First-principles data

Calculations on lanthanum rhodium boride (LaRh3B2) in P6/mmm with r²SCAN+SOC yield a density of electronic states g(E) within roughly 0.4 eV on either side of the Fermi level of 0.421 states/eV per atom.